1. Cd$_2$Be$_2$S$_3$Te (11$\bar{2}$0) [P3m1, No. 156], 9.8 Å film: DFT-PBE surface energy σ -0.22 J m⁻²
2. bcc Fe [Im-3m], (110) surface, 13.8 Å film: DFT-r2SCAN magnetic moment 2.71 μ_B/atom